DFT results

| formula | space group | case | method | remark | result |
|---|---|---|---|---|---|
| PdAl3 | Pnma | neutral Al vacancy (site 1 of 2), Pd-rich limit, 32-atom supercell | SCAN+rVV10 | doubtful: it includes the strain energy of another functional's geometry | formation energy 0.6 eV |
| HfGeS(100) surface | P4/nmm | slab thickness = 7.2 Å | PBEsol | - | mean distance to the nearest neighbour 2.543 Å; distance between the film's outermost nuclei 5.747 Å; shortest distance between two atoms 2.494 Å |